Calculated properties

* CH adsorbed on Rh(211) with an C precoverage of 5.6 nm⁻², A = 1.07 nm²: rev-vdW-DF2 (remark: this method missed its lab check on clean surfaces; the layer rearranges into a lower form than its reference) formation energy (against CH4(g) and H2(g)) 0.71 eV, change in adsorption energy from the clean surface (positive if weaker) 0.18 eV
* CCHCHC adsorbed on Si-terminated hexagonal MoSi2(10-11): rev-vdW-DF2 (remark: this method missed its lab check) formation energy (against CH4(g) and H2(g)) 4.86 eV
* interstitial O near the a-HfO₂/a-InGaZnO₄ interface, 0.8 Å into the amorphous InGaZnO4 from interface 2, bonded to 1 Hf + 1 In + 1 O at charge +1, bonded to 1 Ga + 2 Hf at charge -2, Fermi level at the VBM of amorphous InGaZnO4, against O2 molecules: HISS (remark: one site in one model; includes a wider rearrangement of the stack; not converged with the cell's size; not checked against measurements) formation energy (charge -2) 6.56 eV
* OOH on CO-precovered Ru(0001) (9.8 CO/nm²), A = 1.02 nm²: optB88-vdW//rev-vdW-DF2 (remark: the same calculation in rev-vdW-DF2 missed its lab check on clean surfaces; an adsorbed state may be short-lived) formation energy (against H2O(g) and H2(g)) 2.45 eV
* Ir(100) with adsorbed CH₃C(C)(O)O: RPBE//rev-vdW-DF2 (remark: the same calculation in rev-vdW-DF2 missed its lab check) formation energy (against CH4(g), H2O(g) and H2(g)) 5.13 eV
* atomic H on the (110) facet of RhAl terminated by both Al and Rh, precovered with 3.0 AlCl per square nanometre, A = 1.01 nm²: r2SCAN+rVV10//rev-vdW-DF2 (remark: the same calculation in rev-vdW-DF2 missed its lab check on clean surfaces; the search may have missed a lower arrangement of the layer) formation energy (against H2(g)) -0.56 eV, change in adsorption energy from the clean surface (positive if weaker) 0.04 eV
* interstitial C atom close to the interface between SiO₂ and 4H-SiC(11̄00), 1.0 Å into the amorphous SiO2 from interface 2, bonded to 1 C + 3 Si at charge +2, bonded to 1 C + 2 Si at charge -2, Fermi level at the VBM of 4H-SiC, against graphite: HISS (remark: one site in one model; not checked against measurements) formation energy (charge +1) 0.82 eV, formation energy (charge -1) 5.64 eV
* silicon vacancy (V_Si) in the vicinity of the Si(001)-Si₂N₂O interface, interface 2, 3.5 Å deep in Si, site with Si coordination number 4, μe at the VBM of Si, Si as the atomic reservoir: HISS (remark: one site in one model; a nearby site is lower; a lower state of another sort isn't counted; includes a wider rearrangement of the stack; not converged with the cell's size; not checked against measurements) formation energy (charge 0) 2.99 eV
* Hf(HCl)Cp2NCl adsorbed on Hf/N-terminated HfN(100): optB88-vdW//rev-vdW-DF2 (remark: the same calculation in rev-vdW-DF2 missed its lab check; some starts fell apart, so it may be short-lived) formation energy (against Hf(s), CH4(g), HCl(g), NH3(g) and H2(g)) 5.46 eV
* CH₂NH₂ adsorbed on the (101̄1) facet of Ni₂Al₃ with Al as the terminating layer: rev-vdW-DF2 (remark: this method missed its lab check) formation energy (against CH4(g), NH3(g) and H2(g)) -0.31 eV
* Al(CH₃)F on the Al-terminated (110) surface of D0₂₃ ZrAl₃: optB88-vdW//rev-vdW-DF2 (remark: the same calculation in rev-vdW-DF2 missed its lab check) formation energy (against Al(s), CH4(g), HF(g) and H2(g)) -2.10 eV
* OH on CH₂CHCH₂-precovered Mo(321) (2.7 CH₂CHCH₂/nm²), A = 1.11 nm²: r2SCAN+rVV10//rev-vdW-DF2 (remark: the same calculation in rev-vdW-DF2 missed its lab check on clean surfaces) formation energy (against H2O(g) and H2(g)) -1.70 eV, change in adsorption energy from the clean surface (positive if weaker) 0.29 eV
* interstitial Cl in amorphous In-Ga-Zn-O with an In:Ga:Zn atomic ratio of 4:1:1, at a site where it rests at charge -1 as a chloride ion, with Cl bonded to Zn at 2.40 Å, In at 2.55 Å, In at 2.78 Å, In at 2.98 Å, Fermi level at the conduction band minimum, against ½Cl2: r²SCAN (remark: a learned potential made the glass; not checked against measurements; one site in one model; includes a lasting rearrangement of the glass) formation energy (charge -1) -0.44 eV
* SiH3SiHSiH3 adsorbed on Ni/Si-terminated NiSi(111) precovered with 1.9 dmap per nm², 1.54 nm² cell, dmap: 1-dimethylamino-2-propoxide: r2SCAN+rVV10//rev-vdW-DF2 (remark: the same calculation in rev-vdW-DF2 missed its lab check on clean surfaces; the layer has a lower arrangement that the search missed) formation energy (against SiH4(g) and H2(g)) -0.95 eV
* interstitial H near the HfSiO₄/Si(001) interface, 0.1 Å into the Si from interface 1, the upper (001) face of Si against HfSiO4, bonded to 1 O at charge +1, bonded to 1 Si at charge -1, Fermi level at the VBM of Si, against H2 molecules: r²SCAN (remark: one site in one model; includes a wider rearrangement of the stack; not converged with the cell's size; not checked against measurements) formation energy (charge +1) -0.20 eV
* substitutional silicon (Si_Al) near the interface in an amorphous Al₂O₃-on-SiO₂ stack, both layers amorphous, 1.7 Å into the amorphous Al2O3 from interface 2, at a site bonded to 4 O, Fermi level at the VBM of amorphous Al2O3, against Si and fcc Al: HSE06 (remark: one site in one model; includes a wider rearrangement of the stack; not converged with the cell's size; a hybrid's energy for a metal is a doubtful reference; not checked against measurements) formation energy (charge +1) -2.14 eV